{"compound": "ScZnIn2", "system": "(001)-oriented film, approximately 7 Å in thickness, {0001}-oriented with respect to the parent hexagonal axes", "method": "PBEsol", "unit-cell edge length a [Å]": 6.176, "lattice parameter b [Å]": 10.40, "⟨d_NN⟩ [Å]": 2.902, "vertical height h between the lowest and highest atoms [Å]": 5.228}
{"compound": "wolframite-type NiMoO4", "space_group": "P2/c", "system": "(001) surface, 9.7 Å film", "method": "r²SCAN", "remark": "not the ground state", "magnetization M [μB/atom]": 0.3}
{"compound": "orthorhombic CuTaNbSb3", "space_group": "I212121", "method": "PET-OMAD-S (machine-learned potential)", "shear modulus (VRH average) [GPa]": 72.22, "VRH-averaged elastic modulus E [GPa]": 183.1, "ω_max(Γ) of the simulation cell [cm-1]": 234.1, "mixing enthalpy with respect to P-4m2 CuNb2Sb3 and P-4m2 CuTa2Sb3 [meV atom⁻¹]": -0.343, "Poisson's ratio from the Hill-averaged bulk and shear moduli": 0.267, "v_L (polycrystal) [km s⁻¹]": 4.745}
{"compound": "Ba3In2O4S2", "space_group": "I4/mmm", "system": "(101) surface, 12.7 Å film", "method": "r²SCAN", "surface energy γ [J/m²]": 0.8}